First-principles data

We ran rev-vdW-DF2//r2SCAN+rVV10 on the reaction O-Al(iBu)2* + NH3 → O-Al(iBu)(NH2)* + isobutane (co-reactant's ligand exchange; following O-H* + Al(iBu)3 → O-Al(iBu)2* + isobutane; the grafted Al is bonded to one O and one OH of the surface) on α-cristobalite SiO2(101) surface with 4.9 single silanol groups/nm² (cell area 1.63 nm²) (remark: r2SCAN+rVV10 missed its lab check on barriers; a barrierless path may exist) and found that its E(TS) − E(adsorbed reactants) is 0.85 eV, its energy of the transition state with respect to the infinitely separated reactants is -0.23 eV and its reverse barrier from the adsorbed products is 0.46 eV.